Calculated properties

GaKSb4 (Pnma, no. 62), Al replacing Ga (Al_{Ga}), 1 in 8 by HSE06 hybrid DFT => computed largest spacing between adjacent energy levels near the Fermi level 0.794 eV, computed E_LUMO − E_HOMO 0.794 eV
TiNi2CuAl2 (Amm2), neutral Cu-on-Ti antisite, 24-atom cell, from the pure elements by PET-OMAD-S (machine-learned potential) => formation enthalpy 0.07 eV
BrHOSr (C2/m, no. 12), (010) facet, 10.6 Å film by HISS => computed bandgap energy 6.01 eV
Se6Sn5 (C2/m, no. 12), (010) facet, 18.4 Å film by GGA-PBEsol => mean nearest-neighbour distance 2.774 Å, distance between the top and bottom atomic planes of the slab 16.34 Å, shortest nearest-neighbor distance 2.576 Å